Calculated properties

r2SCAN+U gives ScV2O6 in Pnc2 a density of 4.41 g/cm³ and an energy above competing phases of 33 meV/atom.
DFT-r2SCAN predicts that Ag2GaBS4 in I-4 has a density of 4.69 g/cm³, an energy above competing phases of 20 meV/atom and a cohesive energy of 3.81 eV/atom.
DFT-r2SCAN gives Sr4NiRe2O12 in R-3m a density of 6.88 g/cm³, an energy above competing phases of -8 meV/atom and a cohesive energy of 5.67 eV/atom.
DFT-r2SCAN predicts that Hf3Nb2Ga3 in P63/mcm has a density of 10.52 g/cm³, an energy above competing phases of -60 meV/atom, a cohesive energy of 5.59 eV/atom and a states at Fermi level of 0.36 per eV per atom.
r2SCAN+U predicts that YCoW2O8 in P-1 has a density of 7.64 g/cm³ and an energy above competing phases of 8 meV/atom.
DFT-r2SCAN gives Ga4Al2O9 in P-1 a density of 5.25 g/cm³, an energy above competing phases of 4 meV/atom and a cohesive energy of 5.43 eV/atom.
DFT-r2SCAN predicts that 2H Cu3Al martensite has a density of 7.52 g/cm³, an energy above competing phases of -2 meV/atom, a cohesive energy of 4.02 eV/atom and a states at Fermi level of 0.32 per eV per atom.
DFT-r2SCAN gives antiperovskite Nd3SnN in Pm-3m a density of 7.50 g/cm³, an energy above competing phases of -22 meV/atom and a states at Fermi level of 0.58 per eV per atom.
DFT-r2SCAN gives Hf3Ti2Ga3 in P63/mcm a density of 9.63 g/cm³, an energy above competing phases of -49 meV/atom, a cohesive energy of 5.18 eV/atom and a states at Fermi level of 0.55 per eV per atom.
DFT-r2SCAN gives ZnAlPS in R3m a density of 3.22 g/cm³, an energy above competing phases of -8 meV/atom and a cohesive energy of 3.72 eV/atom.
r2SCAN+rVV10 predicts that AgSbS in Pnma has a density of 5.45 g/cm³, an energy above competing phases of 72 meV/atom and a cohesive energy of 3.12 eV/atom.
DFT-r2SCAN gives Ba3Ru2O9 in R-3c a density of 6.26 g/cm³, an energy above competing phases of -18 meV/atom, a cohesive energy of 5.20 eV/atom and a states at Fermi level of 0.48 per eV per atom.
DFT-PBEsol gives TiSnSb in Fddd a density of 7.55 g/cm³, an energy above competing phases of -13 meV/atom and a states at Fermi level of 0.56 per eV per atom.
DFT-r2SCAN gives TaN in P-62m a density of 14.25 g/cm³, an energy above competing phases of -107 meV/atom, a cohesive energy of 7.69 eV/atom and a states at Fermi level of 0.08 per eV per atom. As measured, it has a density of 13800 kg/m³, or 13.8 g/cm³ (ε, hexagonal) and a cohesive energy of 7.8 eV per atom (hexagonal, atomization enthalpy at 298 K, thermochemical cycle).
r2SCAN+U gives InV3O8 in P1 a density of 4.41 g/cm³ and an energy above competing phases of 88 meV/atom.
rev-vdW-DF2 gives 2H-tantalum diselenide in P63/mmc a density of 8.44 g/cm³, an energy above competing phases of 5 meV/atom and a states at Fermi level of 0.93 per eV per atom. Experiment gives it a density of 8.66 g/cm³ (2H).